Calculated properties

- product complex of the gas-phase protolysis Ru(CH3)Cp(CO)2 + N2H4 → Ru(NH2NH)(CH3)(CO)2 + CpH, singlet: PBE0-D3(BJ)//ωB97X-D3(BJ) (remark: not checked against measurements) enthalpy at 298 K relative to the separated reactants 64.0 kJ/mol
- a-InGaZnO4 at a low density of 5.24 g/cm³, Ga atom (neighbours O at 1.83, 1.84 and 1.85 Å; H at 1.52 Å; nearest metal Ga at 2.97 Å; 1.52 Å from the defect) at an O vacancy with one H 3.1 Å away (charge -1; as H on metal; the missing O was bonded to 1 In, 2 Ga and 1 Zn; the metals nearest to the vacant site are Zn at 1.6 Å, In at 2.0 Å, Ga at 2.3 Å, In at 3.2 Å and Ga at 3.4 Å): HSE06 on r²SCAN geometries (remark: such values missed their lab check; a learned potential made the glass; it may ionize in a larger cell; metals trap two of the electrons, and in HSE06 such forms are almost never as stable as charge +1) quadrupole coupling C_Q of ⁷¹Ga -22.1 MHz, field-gradient asymmetry η 0.56
- gaseous Cr(acac), name: (acetylacetonato)chromium: binary-encounter-Bethe (BEB) theory on G0W0 levels//ωB97X-D3(BJ) (remark: not checked against measurements) total electron-impact ionization cross section at 8 eV 0.265 Å², total electron-impact ionization cross section at 10 eV 1.03 Å², total electron-impact ionization cross section at 12 eV 2.07 Å², total electron-impact ionization cross section at 15 eV 4.08 Å², total electron-impact ionization cross section at 20 eV 8.39 Å², total electron-impact ionization cross section at 30 eV 14.6 Å²
- rhombohedral lanthanum aluminate, Si substitutional on Al adjacent to a Mg substitutional on Al, in its lowest form at each charge: HSEsol (remark: not checked against measurements) transition level above valence band (+1/0) 0.17 eV
- Ir(111) (clean surface), C atom (in C7H9; bonded to 3 H and C) of the adsorbed product of the step Ru(EtCp)2 → Ru(EtCp)* + EtCp*, coverage 0.98 per nm²: RPBE ΔSCF on r²SCAN+rVV10 geometries (remark: its lab check passed, but had no case like this; the product may have lower forms) core-level C 1s binding energy (from the Fermi level, calibrated to one measured line) 284.43 eV
- ruthenium monosilicide (Pm-3m), Cu diffusing interstitially: PBEsol on r²SCAN geometries (remark: not checked against measurements) migration barrier (in all three dimensions) 0.63 eV, solution energy at the highest saddle (against bulk Cu) 6.91 eV
- monoclinic ZrO2 (P21/c), Ge on Zr's site next to Mg on Zr's site, charge -1, spin 1/2, about C1 symmetry, nucleus: Zr with 7 O at 2.01 to 2.33 Å, 2.16 Å from the atom with the most spin: PBEsol on HSE06 geometries (remark: this charge is never the stable one) quadrupole coupling eQVzz/h of ⁹¹Zr -38.4 MHz, net spin on the atom (in its Voronoi cell) -0.012 electrons
- tetragonal P42/nmc HfO2 with Al substituting 3.12% of the cation sites and H substituting 1.56% of the anion sites, stress-free, one quasi-random Hf31AlO63H cell: r²SCAN+rVV10 (remark: the tetragonal cell is distorted, and is tetragonal only on average) effective coordination number of H 2.1, mean bond length of H 2.063 Å
- wet-chemical scission of the titanium silicate model compound Ti(OSiH3)2(OH)–OSiH3 at its Ti–O bond by aqueous H2O2 along a pathway that conserves the O–O bond, 3 further explicit waters, etchant at 1 mol/L, a path on which the metal first binds the new group: r²SCAN-D4/SMD//B3LYP-D4 (remark: this method missed its lab check; includes the metal's uptake of water; the metal may hold too few waters; forms with a further bridge, which can be much lower, were left out) Gibbs energy of the third intermediate relative to the separated reactants (with the bond whole and a new group other than water on the metal, 25 °C) -10.1 kJ/mol, Gibbs energy of the fourth intermediate relative to the separated reactants (with the bond whole and a new group other than water on the metal, 25 °C) -11.0 kJ/mol, Gibbs energy of the fifth intermediate relative to the separated reactants (with the bond whole and a new group other than water on the metal, 25 °C) -14.9 kJ/mol, Gibbs energy of the fifth transition state relative to the separated reactants (Ti-O breaks, 25 °C) 0.0 kJ/mol, Gibbs energy of the product complex relative to the separated reactants (25 °C) -10.9 kJ/mol
- Pca2_1 Hf0.5Zr0.5O2 (100) slab in vacuum (6 cation layers), polar axis c, Hf and Zr in alternate planes, with 1 × (O replaced by 2 Cl) on each face per 26 Å² cell: r²SCAN+rVV10 (remark: not checked against measurements) vacuum level at the polarization's positive face minus that at its negative face -0.55 eV
- TiN(001)/a-Al2O3/TiN(001) stack with 5.2 extra O atoms per nm², added N atom (bonded to 1 Ti at 1.77 Å and 2 Al at 1.83 to 1.92 Å; 1.9 Å into the amorphous Al2O3 from the electrode's outer plane) at N on O's site (1.9 Å into the amorphous Al2O3 from the electrode's outer plane) in a stack: r2SCAN (remark: one small model of the interface; the stack has a lower, rebuilt form) Bader charge of N (ground state) -1.81 e, gain of electrons on the atom with a core hole (in the bands within about 1 eV of the Fermi level) 0.00
- reaction Al(CH3)3* → Al(CH3)2* + CH3* on Al-terminated γ-TiAl(110) precovered with 17.5 Al per nm², 1.37 nm² cell: r²SCAN+rVV10//rev-vdW-DF2 (remark: this method puts whole depositions too far uphill; an adsorbed state may be short-lived; the slab's lower magnetic state isn't used) reaction energy (each species adsorbed separately) 0.03 eV
- Si(100)-(2×1) with a monolayer of hydrogen (one H on every dimerized Si), reaction Si-H* + TaF5 → Si-TaF4* + HF (ligand exchange on a hydrogen-ended surface), 1.18 nm² cell: r²SCAN+rVV10 (remark: not checked against measurements) activation barrier (from the adsorbed state) 1.68 eV, transition-state energy (relative to the separated reactants) 1.07 eV, reverse barrier (from the adsorbed products) 0.26 eV, overall barrier (largest rise from any state to a later one, desorption included) 1.78 eV
- gaseous SbMe3, name: trimethylantimony: binary-encounter-Bethe (BEB) theory on G0W0 levels//ωB97X-D3(BJ) (remark: not checked against measurements) electron-impact ionization rate coefficient (Maxwellian electrons, kT = 2 eV) 6.6e-16 m³/s, electron-impact ionization rate coefficient (Maxwellian electrons, kT = 3 eV) 4.4e-15 m³/s, electron-impact ionization rate coefficient (Maxwellian electrons, kT = 5 eV) 2.5e-14 m³/s, electron-impact ionization rate coefficient (Maxwellian electrons, kT = 10 eV) 1.2e-13 m³/s
- non-crystalline In–Ga–Zn oxide with [In]:[Ga]:[Zn] = 1:1:4, O atom (bonded to 2 In, 1 Ga and 1 Zn; 3.68 Å from the defect) at interstitial H (charge -1; as a hydroxyl; nearest metals Ga at 2.4 Å, Ga at 2.6 Å, Ga at 2.6 Å, Zn at 2.7 Å and Zn at 2.8 Å): r2SCAN (remark: such values missed their lab check; a learned potential made the glass; it may ionize in a larger cell; metals trap two of the electrons, and in HSE06 such forms are almost never as stable as charge +1; includes a lasting rearrangement of the glass) quadrupole coupling C_Q of ¹⁷O -1.83 MHz, field-gradient asymmetry η 0.85
- a-Si3N4 with 4.3 NH2 sites and 4.3 NH sites per nm² of surface, C atom (in a molecule with no bond to the surface; bonded to 3 H and C; one of 2 alike) of intact adsorbed iPrOH, coverage 0.86 per nm²: r²SCAN ΔSCF on r²SCAN+rVV10 geometries (remark: not checked against measurements; one small patch, and a learned potential made the glass; the surface is metastable, as it has a lower form) core-level C 1s binding-energy shift (relative to C bonded to 3 H and C in gaseous iPrOH, a mean over 2 such atoms) -1.47 eV, initial-state part of the C 1s shift (relative to C bonded to 3 H and C in gaseous iPrOH, a mean over 2 such atoms) -0.32 eV, final-state (screening) part of the C 1s shift (relative to C bonded to 3 H and C in gaseous iPrOH, a mean over 2 such atoms) -1.15 eV